Computed values

| Formula | Space group | Method | Energy above hull [meV/atom] | Cohesive energy [eV/atom] | Density [g/cm³] | Formation energy with spin-orbit coupling [eV/atom] |
|---|---|---|---|---|---|---|
| hexagonal Cs6MnTe4 | No. 186 | r²SCAN+rVV10 | 0.0 | 2.84 | 4.24 | -1.191 |